Simulation summary

We ran r²SCAN on full-Heusler Fe2TaAl [Fm-3m] and found that its bulk modulus is 242 GPa.

We ran the study of adsorption in HSE06+D4 (starting from r2SCAN's structures) on the (110) surface of Sc4HfN5 [I4/mmm] and found that its adsorption energy of O by HSE06+D4 is -0.29 eV.

When CsScWO3F4 [P1] is calculated with HSE06, the theoretical least direct gap is 4.64 eV.

We ran r²SCAN on the (10-10) surface of MgReN2 [P63/mmc] and found that its work function is 3.8 eV.